DFT results

compound; system; theory; Voronoi atomic spin population ρ [electrons]
monoclinic HfO2; complex of scandium replacing hafnium and an oxygen-site vacancy, charge 0, spin 1/2, on the O site with 3 Hf at a mean 2.08 Å, about C1 symmetry, nucleus: Hf with 7 O at 2.05 to 2.25 Å, 3.38 Å from the atom with the most spin; r2SCAN on HSE06 geometries; 0.006